Computed values

compound, space group, method, average nearest-neighbor distance for barium atoms [Å]
Ba₂SrLaRuZnO₈, "Amm2, No. 38", HSE, 2.575